Simulation summary

ordered Ba₀.₂₅Ca₀.₂₅Sr₀.₅Au₂ [C2/m, monoclinic] | PET-OMat-S (machine-learned potential) (remark: doubtful: the cell and its end members may not have kept one structure) | energy of mixing from BaSrAu4 and CaSrAu4 in the Immm structure 12.07 meV/atom